Calculations on RuFeMn8Ti10 [#139] with PET-OMat-S (machine-learned potential) yield a volume per atom of 13.4 Å³/atom.

With DFT-r2SCAN, we obtain for a Bi2Y2Ba2S(100) slab [#139] (film 10.3 angstroms in thickness) a mean distance to the closest neighbouring atom of 2.963 angstrom, a film thickness (nucleus to nucleus) of 8.612 angstrom and a shortest interatomic contact of 2.592 angstrom.

Calculations on Hf substituting for Zr in ZrPd3Ge2 [Pmc21] (1 in 4) with SevenNet-0 (machine-learned potential) yield an energy of substitution of 0.18 eV.

Calculations on a Pb2MgSe3(10-10) slab [#164] (film 3.6 angstroms in thickness) with DFT-HSE06 yield an EA of 3.54 eV.

With PET-OMat-S (machine-learned potential), we obtain for SnBa4Si3Ge4 [#1] a polycrystalline shear wave velocity of 2.218 km s⁻¹ and a Debye temperature from elastic constants of 239.5 K.

Calculations on Li8Te3S [#221] with DFT-r2SCAN yield an electron band mass of 0.34 m_e.

Calculations on a LaMg3(0001) slab [#194] (film 5.2 angstroms in thickness) with DFT-r2SCAN yield a calculated band gap Eg of 0.00 eV. Experiment gives bulk LaMg3 (Fm-3m) a band gap of 0 eV (a metal, no gap).

Calculations on molybdenum at the niobium position (Mo_Nb) in NbInO4 [#13] (1-in-4 replacement) with DFT-r2SCAN yield a net spin magnetization integrated over the cell of 1 μB.

With DFT-PBEsol, we obtain for PtMoHf2Si2 [#31] a near-Fermi-level density of states (DOS, window half-width ≈ 0.4 eV) of 0.560 states/eV per atom, a Hill shear modulus of 90.34 GPa, a Young's modulus E in the Hill approximation of 235.1 GPa, a Hill-averaged Poisson ratio of 0.301, a vL (polycrystal) of 5.119 km s⁻¹ and a polycrystalline shear wave velocity of 2.730 km s⁻¹.

With MN12-SX, we obtain for K4Tl3CsS4 [#6] a calculated band gap Eg of 2.19 eV.

Calculations on a neutral antimony vacancy defect (Vac_Sb) (site 4 of 4) in AlIn6Sb7 [#119] (28-atom supercell, elemental reference states) with DFT-r2SCAN yield a defect formation energy of 2.27 eV.

With DFT-r2SCAN, we obtain for MgGeO3 [#146] an a-axis length of 13.08 angstrom and a unit-cell edge length c of 13.76 angstrom.